Formula	Case	Method	Remark	¹¹⁵In nuclear quadrupole coupling constant [MHz]	Asymmetry of the EFG tensor
c-In₂O₃	Tc_In defect, charge +3, spin 1/2, on the In site with 6 O at a mean 2.19 Å, about C2 symmetry, nucleus: In with 5 O at 2.08 to 2.20 Å, 3.48 Å from the atom with the most spin, mean of 2 alike	HSE06	the sign means little, as η is near 1	79.2	0.98